Computed values

DFT (LDA) gives the CuInS2(11-20) surface in R3m, #160 (9.7 Å film) (remark: doubtful: the gap is so narrow that the bands may be crossed or inverted) a calculated E_g^dir of 0.100 eV. In the lab, bulk CuInS2 (I-42d) shows a band gap of 1.53 eV (bulk).

hybrid DFT (HSE06) predicts that the L21 YAu2In(110) surface (7.3 Å film) has an electronic DOS in a window of about ±0.2 eV centered on the Fermi energy of 0.407 states/eV per atom.

DFT-PBEsol predicts that the Zr2Ni3CuGa2(11-20) surface in P3m1, #156 (8.2 Å film) has an electronic DOS in a window of about ±0.2 eV centered on the Fermi energy of 0.728 states/eV per atom.

GFN1-xTB (tight binding) predicts that SnGe2C4Si in I-4, #82 has a mixing enthalpy with respect to I-4 SnGe6Si and I-4 SnC6Si of 141.1 meV/atom.

DFT (r2SCAN) predicts that the RhNiCu2(100) surface in I-4m2, #119 (7.3 Å film) (remark: doubtful) has an E_vac − E_F of 4.84 eV.

hybrid DFT (HSE06) gives Au substituting for Co in CoNiCuSi in F-43m (1 in 8) (remark: doubtful) a total spin magnetic moment of the cell of 11.07 μ_B.

HLE16 gives a slab model of the (001) surface of LaBiO4 (about 10 Å thick (on the ordered crystal's own axes), with S for the outermost O) a VBM depth below vacuum of 7.26 eV.

DFT (LDA) predicts that VSn4S5Se5 in P3m1, #156 has an electronic DOS in a window of about ±0.4 eV centered on the Fermi energy of 0.302 states/eV per atom, a spin polarization near the Fermi level of 57.34 % and a largest atomic spin magnetic moment of 1.323 μ_B.

vdW-DF-C09 predicts that a neutral vacancy on the Ir sublattice in Sc4IrZn3 in P4/mmm, #123 (32-atom cell, from the pure elements) (remark: doubtful: it includes the strain energy of another functional's geometry) has a formation enthalpy of 3.09 eV.

hybrid DFT (HSE06) gives the CaH2F4(010) surface in Fddd, #70 (12.6 Å film) a calculated band-gap energy of 9.18 eV.

DFT-PBEsol predicts that the BaAg3Sb2(100) surface in C2/m, #12 (7.9 Å film) has an E_vac − E_F of 3.50 eV.

optB88-vdW gives 1T-NbS2 in P-3m1 an electronic DOS in a window of about ±0.4 eV centered on the Fermi energy of 0.537 states/eV per atom.